Computed values

CuAuAl2Te4 (101) surface [I-4, #82], Cu termination above Te, from the bulk band edges; r2SCAN+rVV10; VBM depth below vacuum: 4.95 eV
RbAgUS3 [Cmcm], (001) surface, ending in S over U, from the bulk band edges; r2SCAN+rVV10; VBM depth below vacuum: 5.08 eV
ordered Hg0.25Cd0.75Te [P-4m2, #115], interstitial H atom (H_{i}); DD-RSH-CAM (remark: further charges may be stable); (+/−) transition level above the valence band: 1.35 eV; (+/−) transition level below the conduction band: 0.09 eV
SrMg2SbAs [P-3m1], random alloy; HSE06; calculated bandgap energy: 1.67 eV